Within r2SCAN+U, wilhelmkleinite (ZnFe2(AsO4)2(OH)2) is found to have a calculated bandgap of the Li-filled structure of 2.00 eV. Within r2SCAN+U, rhombohedral Fe2Mo3O12 in #167 (element: Li) is found to have a calculated bandgap of the Li-filled structure of 0.92 eV.